Crystal, Space group, Case, Method, Remark, a_iso(¹⁷O) [MHz], A_dip(¹⁷O) (A∥ = A_iso + 2A_dip) [MHz]
HfSiO4, I41/amd, "pair made of a Si-on-Hf antisite and H at an interstitial site, charge 0, spin 1/2, about C1 symmetry, nucleus: O with 2 Si at 1.66 to 1.68 Å and 1 Hf at 2.31 Å, 1.68 Å from the atom with the most spin", r2SCAN on HSE06 geometries, this charge is never the stable one; in a test radical the isotropic part was over 25% off the all-electron value, -50.7, -7.03